## C54 TiSi2 (space group Fddd, no. 70), Rh_{Ti}, with 25% rhodium
HSE06 hybrid DFT results
density of states within about 0.4 eV of the Fermi energy: 0.260 states/eV per atom

## SrAu3Zn2 (space group P6/mmm)
WC results
density of states within about 0.4 eV of the Fermi energy: 0.400 states/eV per atom

## CrPtPd6 (space group P4/mmm)
HSE06 hybrid DFT results
density of states within about 0.4 eV of the Fermi energy: 0.747 states/eV per atom
spin polarisation in the vicinity of the Fermi level: 60.54 %
highest spin moment of any atom: 3.701 μ_B

## Ag1 La5 Pb3 (space group P63/mcm, no. 193), Sr_{La} (14-fold site), sublattice concentration 1/20
HSE06 hybrid DFT results
density of states within about 0.4 eV of the Fermi energy: 0.694 states/eV per atom

## Ca5 In2 (space group C2/c, no. 15), In_{i}^{0}, 28-atom supercell
DFT (PBEsol) results
density of states within about 0.4 eV of the Fermi energy: 0.581 states/eV per atom

## Ag2 Ba1 Sb2 (space group Cmme, no. 67)
DFT (PBEsol) results
density of states within about 0.4 eV of the Fermi energy: 0.309 states/eV per atom

## B2 N1 Rh2 Sr1 (space group I4/mmm, no. 139), V_{B}^{0}, 30-atom supercell
r2SCAN meta-GGA results
density of states within about 0.4 eV of the Fermi energy: 0.458 states/eV per atom

## B2 PdAl
HSE06 hybrid DFT results
remark: doubtful
density of states within about 0.4 eV of the Fermi energy: 0.286 states/eV per atom

## Ru2 Ti3 Zr1 (space group P4/mmm, no. 123), Mg_{Ti} (13-fold site), sublattice concentration 1/12
r2SCAN meta-GGA results
density of states within about 0.4 eV of the Fermi energy: 0.698 states/eV per atom

## Al1 C2 V3 (space group P63/mmc, no. 194)
r2SCAN meta-GGA results
density of states within about 0.4 eV of the Fermi energy: 0.479 states/eV per atom

## Cr2 Fe1 Ga1 N1 (space group P4/mmm, no. 123), Fe_{Ga}^{0}, 30-atom supercell
DFT (PBEsol) results
remark: doubtful
density of states within about 0.4 eV of the Fermi energy: 0.911 states/eV per atom
spin polarisation in the vicinity of the Fermi level: -10.66 %
net spin magnetization integrated over the cell: 6.116 μ_B
highest spin moment of any atom: 1.910 μ_B

## Ag1 Au4 (space group I4/mmm, no. 139), Ag_{i}^{0}, 25-atom supercell
DFT-LDA results
density of states within about 0.4 eV of the Fermi energy: 0.256 states/eV per atom

## La1 Mg9 Y2 (space group C2/m, no. 12), Mg_{Y}^{0}, 36-atom supercell
DFT (PBEsol) results
density of states within about 0.4 eV of the Fermi energy: 0.806 states/eV per atom

## Fe1 Mn3 Ni6 Pt2 (space group Pmm2, no. 25), Mn_{Pt}^{0} (next to 1 Fe, 3 Mn and 8 Ni), 24-atom supercell
DFT (PBEsol) results
density of states within about 0.4 eV of the Fermi energy: 1.075 states/eV per atom
spin polarisation in the vicinity of the Fermi level: 13.51 %
net spin magnetization integrated over the cell: 35.66 μ_B
highest spin moment of any atom: 3.302 μ_B

## As1 Ni1 Y1 (space group Cmcm, no. 63)
DFT (PBEsol) results
density of states within about 0.4 eV of the Fermi energy: 0.451 states/eV per atom

## Au1 Ba2 Ga4 Pt3 (space group P-4m2, no. 115), Au_{i}^{0}, 30-atom supercell
r2SCAN meta-GGA results
density of states within about 0.4 eV of the Fermi energy: 0.463 states/eV per atom

## Co1 Ge2 Ni1 Ti2 (space group Pmc21, no. 26)
HSE06 hybrid DFT results
density of states within about 0.4 eV of the Fermi energy: 0.440 states/eV per atom

## N1 S3 Se3 Y8 (space group R-3m, no. 166), V_{S}^{0}, 30-atom supercell
r2SCAN meta-GGA results
density of states within about 0.4 eV of the Fermi energy: 0.403 states/eV per atom

## purple plague (AuAl2) (space group Fm-3m, no. 225), W_{Al}, sublattice concentration 1/16
r2SCAN+SOC results
density of states within about 0.4 eV of the Fermi energy: 0.254 states/eV per atom

## As1 Sc4 Te3 (space group Cmmm, no. 65), Al_{As}, sublattice concentration 1/4
DFT-LDA results
density of states within about 0.4 eV of the Fermi energy: 0.570 states/eV per atom

## Mg1 Pd6 W1 (space group P4/mmm, no. 123), Mg_{W}^{0}, 32-atom supercell
r2SCAN+D3(BJ) results
density of states within about 0.4 eV of the Fermi energy: 0.535 states/eV per atom

## Pt1 Si4 Ti2 Zr1 (space group Pm, no. 6)
DFT (PBEsol) results
density of states within about 0.4 eV of the Fermi energy: 0.584 states/eV per atom

## Al5 Ga1 La2 (space group Amm2, no. 38), Pb_{Ga}, sublattice concentration 1/4
r2SCAN+SOC results
density of states within about 0.4 eV of the Fermi energy: 0.297 states/eV per atom

## CrIr6Pd (space group P4/mmm)
TASK results
density of states within about 0.4 eV of the Fermi energy: 0.847 states/eV per atom
spin polarisation in the vicinity of the Fermi level: 20.85 %
highest spin moment of any atom: 2.899 μ_B

## S1 Zr2 (space group Cmcm, no. 63)
HISS results
remark: doubtful: the average over energy may be far from the value at the Fermi level itself, and can even change the other way
density of states within about 0.4 eV of the Fermi energy: 0.323 states/eV per atom

## As2 Hf6 V1 (space group P31m, no. 157), Ta_{Hf} (12-fold site), sublattice concentration 1/18
DFT (PBEsol) results
density of states within about 0.4 eV of the Fermi energy: 0.744 states/eV per atom

## Sc6 Si1 Zn5 (space group Cmmm, no. 65), Sc_{Zn}^{0} (site 2 of 3), 36-atom supercell
r2SCAN meta-GGA results
density of states within about 0.4 eV of the Fermi energy: 0.750 states/eV per atom

## Cr1 Mn3 S6 (space group R-3, no. 148)
r2SCAN meta-GGA results
density of states within about 0.4 eV of the Fermi energy: 0.452 states/eV per atom
spin polarisation in the vicinity of the Fermi level: 47.71 %
highest spin moment of any atom: 3.541 μ_B

## As1 Pd2 (space group Cc, no. 9)
r2SCAN meta-GGA results
density of states within about 0.4 eV of the Fermi energy: 0.356 states/eV per atom

## Ca2Zn7Ga (space group P-4m2), Au substituting for Zn (site 2 of 5), 7.14% Au
DFT (PBEsol) results
density of states within about 0.4 eV of the Fermi energy: 0.411 states/eV per atom

## Bi1 Co1 La4 Sn1 (space group P21/m, no. 11), V_{La}^{0} (next to 2 Bi, 1 Co, 4 La and 3 Sn), 28-atom supercell
HSE06 hybrid DFT results
density of states within about 0.4 eV of the Fermi energy: 0.402 states/eV per atom

## Al4 Cu1 La2 Pd3 (space group P-4m2, no. 115)
DFT (PBEsol) results
density of states within about 0.4 eV of the Fermi energy: 0.719 states/eV per atom